formula  symmetry  theory  result
Y6Te3Se2S  C2/m  r2SCAN+rVV10  barycentre of the filled part of the Se 4p band referenced to the Fermi energy -5.26 eV; S 3p orbital occupancy per atom 4.5; barycentre of the filled part of the S 3p band referenced to the Fermi energy -5.78 eV
La5BiTe5  C2/m  r2SCAN+rVV10  barycentre of the filled part of the Bi 6p band referenced to the Fermi energy -2.42 eV; Te 5s orbital occupancy per atom 1.6; barycentre of the filled part of the Te 5s band referenced to the Fermi energy -11.67 eV; Te 5p orbital occupancy per atom 4.5; barycentre of the filled part of the Te 5p band referenced to the Fermi energy -3.34 eV
TiMo2Se4S2  P3m1  r2SCAN+rVV10  barycentre of the filled part of the S 3p band referenced to the Fermi energy -3.11 eV
Y6Ge3Se2S  C2/m  DFT (r2SCAN)  barycentre of the filled part of the Se 4p band referenced to the Fermi energy -4.10 eV; S 3p orbital occupancy per atom 4.8; barycentre of the filled part of the S 3p band referenced to the Fermi energy -4.27 eV